Task: estimate the PBE0-D3(BJ)//ωB97X-D3(BJ) result for the gas-phase dissociative electron attachment e⁻ + Pd(O2CH)2 → Pd(O2CH) + O2CH⁻ (remark: not checked against measurements).
Answer: minimum energy thermochemically required for the reaction at 0 K -0.10 eV

Task: estimate the CCSD(T)//ωB97X-D3(BJ) result for gaseous WCl6 (name: tungsten hexachloride) (remark: not checked against measurements).
Answer: IP_vert 11.06 eV, AIE 10.20 eV, vertical electron affinity 3.94 eV, electron affinity (adiabatic) 4.19 eV and VDE of the anion 4.25 eV

Q: What does RPBE//rev-vdW-DF2 give for HI adsorbed on Ni-terminated δ-Ni2Si(100) (axes b < a < c) (remark: the same calculation in rev-vdW-DF2 missed its lab check on binding energies)?
A: The free energy of adsorption with harmonic vibrational contributions at 200 °C and 10 Pa is 0.73 eV, the free energy of adsorption with harmonic vibrational contributions at 300 °C and 10 Pa is 0.95 eV and the free energy of adsorption with harmonic vibrational contributions at 400 °C and 10 Pa is 1.15 eV.

Q: What does rev-vdW-DF2//r2SCAN+rVV10 give for the etch step *Mo + *Cl → MoCl(g) (the Mo is an adatom, and takes Cl from the terrace) on Mo(110) with 0.9×10¹⁴ cm⁻² Cl adsorbed on the terrace (1.12 nm² surface cell) (remark: not checked against measurements; the open-shell product is less sure)?
A: The ΔE_rxn (to separated products) is 6.10 eV and the desorption energy of the gaseous reaction product is 5.58 eV.

Q: What does HSE06 on r2SCAN+rVV10 geometries give for a polar o-phase (Pca21) HfO2 (001) film with 6 layers of metal ions and vacuum on both sides (polar axis [001], (1×2) surface cell of 52 Å² with 2 × (OH⁻ adsorbed on the P+ surface, H⁺ on the P− surface)) (remark: not checked against measurements; rough, as the bare film leaves this phase)?
A: The ΔE_rxn per pair of charges added to the faces (clean-slab reference, H2O consumed, exothermic if negative) is -0.633 eV.

Q: What does a collision-limit estimate on r2SCAN-D4//PBE0-D3(BJ) give for the gas-phase reaction InCl2(OSiH3) → InCl2 + OSiH3 (remark: not checked against measurements)?
A: The log10 of the upper limit to the high-pressure-limit rate constant (s⁻¹) at 200 °C is -18.4, the log10 of the upper limit to the high-pressure-limit rate constant (s⁻¹) at 300 °C is -11.9 and the log10 of the upper limit to the high-pressure-limit rate constant (s⁻¹) at 400 °C is -7.3.

Q: What does r2SCAN meta-GGA give for an extra Cu atom in amorphous Zr2Al2O7 (charge +2, mean over cells' lowest sites) (remark: a learned potential made the glass)?
A: The Cu Bader charge is 1.15 e and the spin moment of the whole cell (N↑ − N↓) is 1 Bohr magnetons.

Q: What does ωB97M-V//ωB97X-D3(BJ) give for the gas-phase dissociation Mg(OH)(OiPr) → Mg(OH) + OiPr (remark: not checked against measurements)?
A: The bond dissociation energy (BDE) at 0 K is 4.13 eV.

Q: What does transition-state theory on rev-vdW-DF2//r2SCAN+rVV10 give for the reaction Mo(NtBu)2(NMe2)2 → Mo(NtBu)(NMe2)2* + NtBu* (Mo(NtBu)2(NMe2)2 = bis(tert-butylimido)bis(dimethylamido)molybdenum) at a full inhibitor layer of trimethoxy(propyl)silane (bound by Si(nPr)(OMe)3 → SiC5H13O2* + CH2O* + ½ H2; 2.0 per nm²) on bare tungsten(110) (in-plane cell area 1.48 nm², pressure of the gas 10 Pa) (remark: not checked against measurements; from a constrained structure, not a true saddle; its electronic state is in doubt; the final products' energy is unknown; with estimated vibrations)?
A: The common logarithm of the net per-site reaction rate in s⁻¹ at 150 °C, competition from other reactions ignored is -95.4, the common logarithm of the net per-site reaction rate in s⁻¹ at 250 °C, competition from other reactions ignored is -78.4 and the common logarithm of the net per-site reaction rate in s⁻¹ at 350 °C, competition from other reactions ignored is -66.9.

Task: estimate the DFT (PBEsol) result for Pca2₁ HfO2 with 12.5% Gd on cation sites, compensated by vacancies on 3.12% of O sites (stress-free, Hf28Gd4O62 SQS supercell, one configuration) (remark: not checked against measurements).
Answer: mean electronic dielectric constant 5.01

Q: What does HISS give for an intact O2 molecule in the interstitial space of amorphous In–Ga–Zn oxide (In/Ga/Zn = 2/1/2) (site next to a void, relaxing at q = 0 to triplet O2 with one O–Zn bond of 2.32 Å and no metal bond on the other O) (remark: a learned potential made the glass; not checked against measurements, and a related check on crystals missed; one site in one model; includes a lasting rearrangement of the glass)?
A: The (0/-1) acceptor level below the conduction band is 1.04 eV and the (-1/-2) double acceptor level below the conduction band is 1.01 eV.

Task: estimate the r2SCAN meta-GGA result for an In atom (bonded to 6 O; 2.69 Å from the defect) at interstitial H (charge -1; as a hydroxyl; nearest metals Zn at 2.3 Å, Ga at 2.5 Å, In at 2.7 Å, In at 2.7 Å and In at 2.7 Å) in amorphous indium gallium zinc oxide with an atomic ratio of In:Ga:Zn = 3:2:1 (remark: such values missed their lab check, which had only other elements; a learned potential made the glass; it may ionize in a larger cell; metals trap two of the electrons, and in HSE06 such forms are almost never as stable as charge +1; includes a lasting rearrangement of the glass).
Answer: quadrupole coupling constant C_Q of ¹¹⁵In 161 MHz and electric field gradient asymmetry parameter 0.74

Q: What does r2SCAN meta-GGA give for the Σ51 (551)[1-10] symmetric tilt grain boundary in diamond-cubic Si (remark: from thin grains and few k-points, so it can be tenths of an eV off)?
A: The topmost occupied level with respect to the bulk VBM is -0.02 eV and the lowest unoccupied level minus the bulk CBM is -0.12 eV.

Q: What does r2SCAN-D4/SMD//B3LYP-D4 give for the breaking of the Si-O bond in a cluster model of SiO2, Si(OSiH3)3-OSiH3, on reaction with HF2⁻ in the aqueous phase (associative pathway, 3 additional explicit waters, etchant concentration 1 mol/L) (remark: this method missed its lab check)?
A: The relative Gibbs energy of the pre-reactive complex (25 °C, separated reactants as zero) is 34.4 kJ/mol, the G(TS1) − G(separated reactants) for Si–F formation at 25 °C is 49.9 kJ/mol, the relative Gibbs energy of intermediate 1 (adduct, 25 °C, separated reactants = 0) is 34.6 kJ/mol, the Gibbs free energy change from the separated reactants to the second intermediate, an adduct, at 25 °C is 36.2 kJ/mol, the free energy of the third transition state (Si-O bond breaking) with respect to the isolated reactants at 25 °C is 55.4 kJ/mol and the ΔG of the product complex vs. separated reactants (25 °C) is 11.1 kJ/mol.

Task: estimate the PBEsol on HSE06 geometries result for a regular Si-Si bond with added Cl (charge +1; 1.5 Å into the Si from the interface; nearest its centre are Si at 0.9 Å, Cl at 2.0 Å and Si at 2.0 Å) in a stack of SiO2/Si(001) stack (structure 2) (remark: atoms' shifts narrowly missed their lab check; one small model of the interface; the named bond stays whole, and another breaks).
Answer: change in initial-state O 1s binding energy caused by the defect at one atom 3.1 Å from its centre 0.42 eV, change in initial-state Si 2p binding energy caused by the defect at one atom 3.2 Å from its centre 0.44 eV, change in initial-state O 1s binding energy caused by the defect at one atom 3.2 Å from its centre 0.38 eV, change in initial-state Si 2p binding energy caused by the defect at one atom 3.5 Å from its centre 0.38 eV, change in initial-state Si 2p binding energy caused by the defect at one atom 3.7 Å from its centre 0.34 eV and change in initial-state Si 2p binding energy caused by the defect at one atom 4.0 Å from its centre 0.40 eV

Q: What does ωB97M-V//ωB97X-D3(BJ) give for the gas-phase dissociative electron attachment e⁻ + IrH2Cl2 → IrHCl2⁻ + H (remark: not checked against measurements)?
A: The minimum energy thermochemically required for the reaction at 0 K is -0.30 eV.

Q: What does harmonic transition-state theory on RPBE//rev-vdW-DF2 give for the decomposition of surface-bound CHNC to surface-bound CNC and hydrogen adatom on Co(0001)?
A: The log₁₀ of the forward rate constant kf (s⁻¹) at 200 °C is 6.3, the log₁₀ of the forward rate constant kf (s⁻¹) at 300 °C is 7.5, the log₁₀ of the forward rate constant kf (s⁻¹) at 400 °C is 8.4 and the log10 of the site-normalized backward rate constant in s⁻¹ at unit coverages, 300 °C is 8.0.

Q: What does rev-vdW-DF2//r2SCAN+rVV10 give for HCl adsorbed on zinc-blende ZnS(110), with one H2S for each top Zn, a third of them split into SH and H (associative (non-dissociative) adsorption at 0.82 nm⁻²) (remark: not checked against measurements; the surface is metastable, as it has a lower form; at best metastable, as a reacted form is lower in r2SCAN+rVV10)?
A: The Ead (negative values indicate attraction to the surface) is -0.43 eV.

Task: estimate the rev-vdW-DF2 result for the reaction Sc(cyclo[CCHCHCHCH])(Cp)* → Sc(Cp)* + cyclo[CCHCHCHCH]* on Al/Sc-terminated Al3Sc(111) (remark: DFT didn't follow the whole path).
Answer: Sc-C bond length in the transition state (breaking bond) 3.39 Å, modulus of the imaginary harmonic frequency of the transition structure on a rigid slab 86 cm^-1, Q_ads^TS (Bader, net) -0.69 e and ZPE correction to the forward barrier -0.01 eV

Q: What does LAK on r2SCAN geometries give for an O atom (bonded to 2 In, 1 Ga and 1 Zn; 3.58 Å from the defect) at interstitial H (charge +1; as a hydroxyl; nearest metals In at 2.6 Å, In at 2.8 Å, In at 2.8 Å, In at 3.0 Å and Ga at 3.1 Å) in amorphous indium gallium zinc oxide with an atomic ratio of In:Ga:Zn = 2:1:1 (remark: such values missed their lab check; a learned potential made the glass)?
A: The ¹⁷O quadrupolar coupling constant C_Q is 4.59 MHz.

Task: estimate the r2SCAN meta-GGA result for an interstitial Ga impurity in hydrogenated silicon carbonitride dielectric (amorphous SiCN:H, [H] = 39 at.%) (charge q = 0, average of all cells) (remark: the glass is a bond-switching model).
Answer: q_Bader(Ga) at the starting point of migration 0.84 e, total magnetization at the starting point of the migration path 1 Bohr magnetons, nearest-neighbour distance of Ga in the initial state of migration 1.70 Å and host strain energy at the start of the migration path 4.12 eV

Q: What does RPBE + transition-state theory with r2SCAN vibrations give for Si on Ni's site paired with one Ni vacancy in Ni3Si in Pm-3m (remark: the same calculation in r2SCAN missed its lab check on diffusion in compounds; uses lower magnetic states in which it wasn't relaxed)?
A: The log10 Dd (Dd in cm²/s, diffusivity of the defect itself, T = 300 °C) is -10.5.

Task: estimate the RPBE result for diffusion of the N vacancy along the Σ13 (31-40) twin boundary in WC-type TaN (remark: not checked against measurements).
Answer: ΔE_seg (reference: same defect in bulk TaN, negative = segregation favored) -2.32 eV

Q: What does HSE06 on r2SCAN geometries give for an O atom (bonded to 2 In, 1 Ga and 1 Zn; to 2 In and 1 Ga without the defect; 3.98 Å from the defect) at an O vacancy (charge +2; the missing O was bonded to 1 In, 1 Ga and 2 Zn; nearest metals Zn at 2.1 Å, Zn at 2.2 Å, Ga at 2.2 Å, In at 2.3 Å and Ga at 2.9 Å) in a-InGaZnO4 model prepared by cooling at 3 K/ps (remark: such values missed their lab check; a learned potential made the glass)?
A: The ¹⁷O quadrupolar coupling constant C_Q is 4.85 MHz.

Q: What does LAK on r2SCAN geometries give for an O atom (bonded to 2 Ga and 1 Zn; 2.46 Å from the defect) at an O vacancy (charge +2; the missing O was bonded to 3 Ga; nearest metals Ga at 2.4 Å, Ga at 2.5 Å, Ga at 2.6 Å, Ga at 2.8 Å and Zn at 3.0 Å) in gallium zinc oxide (amorphous, 2 Ga per 1 Zn) (remark: such values missed their lab check; a learned potential made the glass; includes a lasting rearrangement of the glass)?
A: The ¹⁷O quadrupolar coupling constant C_Q is 4.51 MHz.

Q: What does r2SCAN meta-GGA give for a Ga atom (with a share of the trapped electrons; neighbours O at 1.85, 1.86 and 1.90 Å; nearest metal Ga at 2.34 Å; 5.69 Å from the defect) at interstitial H (charge -1; as a hydroxyl; nearest metals Ga at 2.5 Å, In at 2.7 Å, In at 3.0 Å, In at 3.0 Å and In at 3.3 Å) in amorphous indium gallium zinc oxide with an atomic ratio of In:Ga:Zn = 3:1:1 (remark: a learned potential made the glass; it may ionize in a larger cell; metals trap two of the electrons, and in HSE06 such forms are almost never as stable as charge +1; includes a lasting rearrangement of the glass)?
A: The gain ΔNs in sphere-integrated s-state occupation, referenced to the same atom in the defect-free system is 0.07.

Task: estimate the HSE06 hybrid DFT result for the N dopant at the O site of amorphous In-Ga-O with cation ratio In:Ga = 1:1 (remark: a learned potential made the glass; not checked against measurements, and a related check on crystals missed).
Answer: standard deviation over sites of the Fermi level at which charge states +1 and -1 have equal formation energy 0.36 eV and SD over sites of the (+1/-1) CTL above the VBM 0.37 eV

Q: What does LAK on r2SCAN geometries give for an O atom (bonded to 1 Ga and 2 Zn at 1.82 to 1.94 Å) in amorphous indium gallium zinc oxide with an atomic ratio of In:Ga:Zn = 2:2:1 (defect-free, melt-quenched sample 8) (remark: such values missed their lab check; a learned potential made the glass)?
A: The ¹⁷O quadrupolar coupling constant C_Q is 4.29 MHz.

Task: estimate the HSE06 hybrid DFT result for an Au-on-Ga substitution in zinc-blende gallium monophosphide (N↑ − N↓ equivalent to 3 μB at q = +1 and 2 μB at q = 0) (remark: the spin is unsure; such energies were too low in their lab check).
Answer: vertical photoluminescence energy for electron capture at charge +1 2.02 eV and vertical photoionization energy for hole emission from charge state +1 0.23 eV

Task: estimate the r2SCAN+rVV10//rev-vdW-DF2 result for CH3NH* → CH3* + NH* on Si-terminated Mo3Si(110) (remark: not checked against measurements).
Answer: energy change of the surface reaction, each species adsorbed on its own -0.16 eV

Q: What does ωB97M-V/SMD//B3LYP-D4 with 12 explicit outer waters give for aqueous [Co(NH3)(H2O)5]³⁺ (octahedral, singlet)?
A: The total outer-water charge (IAO) is 0.88 e.

Q: What does optB88-vdW//rev-vdW-DF2 give for SiCl-covered Si-terminated PtSi(011) (cell axes b < a < c) (surface cell area 1.58 nm²) (remark: not checked against measurements)?
A: The E_f/adsorbate (mean) at 0.6 per nm², gas references SiH4, HCl and H2 is -1.20 eV, the E_f/adsorbate (mean) at 2.5 per nm², gas references SiH4, HCl and H2 is -1.34 eV, the E_f/adsorbate (mean) at 3.8 per nm², gas references SiH4, HCl and H2 is -1.30 eV, the E_f/adsorbate (mean) at 6.3 per nm², gas references SiH4, HCl and H2 is -1.30 eV, the E_f/adsorbate (mean) at 8.2 per nm², gas references SiH4, HCl and H2 is -1.23 eV and the E_f/adsorbate (mean) at 8.9 per nm², gas references SiH4, HCl and H2 is -1.15 eV.